Simulation summary

compound & space group & theory & lowest zone-center optical phonon frequency (negative if imaginary) [cm^-1] \\
\hline
monoclinic IrSiTe & P2_1/c & PBEsol & 89.63 \\